According to vdW-DF-C09, a film, in (110) orientation, of Li₂AgCd (about 9 Å thick, with Au for the outermost Ag) has a mean density of states in a window of roughly ±0.2 eV centred on EF of 0.487 states/eV per atom.
According to DFT-PBEsol, a (112̄0)-oriented TiP-type HfAs surface (9.4 Å film) has a mean density of states in a window of roughly ±0.2 eV centred on EF of 0.539 states/eV per atom.
According to DFT-r2SCAN, a (112̄0)-oriented rhombohedral CdNiSe₂ surface [No. 160] (6.1 Å film) has a mean density of states in a window of roughly ±0.2 eV centred on EF of 0.519 states/eV per atom, a near-EF spin polarization of 38.26 % and a largest local magnetic moment (spin contribution) of 1.052 μB.
According to vdW-DF-cx, a (001)-oriented body-centered tetragonal indium surface (15.7 Å film) has a mean density of states in a window of roughly ±0.2 eV centred on EF of 0.503 states/eV per atom.
At the DFT-r2SCAN level, a (010)-oriented orthorhombic Pd₃P surface [No. 62] (3.7 Å film) shows a mean density of states in a window of roughly ±0.2 eV centred on EF of 0.743 states/eV per atom.
At the PBE+D3(BJ) level, a two-dimensional crystal of orthorhombic NbMoSe₄ [No. 59] (4 layers) shows a mean density of states in a window of roughly ±0.2 eV centred on EF of 0.588 states/eV per atom.
At the DFT (LDA) level, the (10-11) surface of 3R-CaSi2 [R-3m] (9.7 Å film) shows a mean density of states in a window of roughly ±0.2 eV centred on EF of 0.529 states/eV per atom.
At the DFT-PBE level, a (112̄0)-oriented rhombohedral TiTaC₂ surface [No. 166] (6.2 Å film) shows a mean density of states in a window of roughly ±0.2 eV centred on EF of 0.582 states/eV per atom.
At the DFT (LDA) level, the (001) surface of PdNi5Al6 [C2/m] (18.4 Å film) shows a mean density of states in a window of roughly ±0.2 eV centred on EF of 0.441 states/eV per atom.
According to DFT (LDA), a (010)-oriented monoclinic IrPtGeSi surface [No. 11] (7.2 Å film) has a mean density of states in a window of roughly ±0.2 eV centred on EF of 0.466 states/eV per atom.
According to vdW-DF-cx, the (001) surface of rock-salt InP [Fm-3m] (16.4 Å film) has a mean density of states in a window of roughly ±0.2 eV centred on EF of 0.580 states/eV per atom.
According to DFT-PBE, a (112̄0)-oriented hexagonal AgAl surface [No. 187] (8.8 Å film) (remark: doubtful) has a mean density of states in a window of roughly ±0.2 eV centred on EF of 0.419 states/eV per atom.